Computed values

clean (100) surface of TiN, surface Ti atom (bonded to 5 N, and to Si of the adsorbate; 0.1 Å below the adsorbate-free surface's top heavy atom) beside reacted SiCl4 (split into Cl3Si (on Ti) and Cl (on Ti)), surface concentration Γ = 0.86 nm⁻² by r2SCAN on r2SCAN+rVV10 geometries (remark: other products may be lower) => Bader charge on Ti in the ground state 1.80 e, atoms-in-molecules (AIM) charge on Ti with the core vacancy present and its charge counted 1.42 e